Si monovacancy on the mixed Mo–Si termination of C11b MoSi₂(103), ideal cut by RPBE (remark: not checked against measurements; this ideal face wouldn't be stable in equilibrium; may not be converged with the cell's size) → ΔEf^eff vs. stoichiometric bulk at 300 °C 1.24 eV
WSi₂ [I4/mmm], W_Si–V_Si defect complex by RPBE (remark: the same calculation in r2SCAN missed its lab check on diffusion in compounds; uses lower magnetic states in which it wasn't relaxed; may not be converged with the cell's size) → defect formation energy (effective), E_f^eff, for the on-stoichiometry crystal at 300 °C 4.79 eV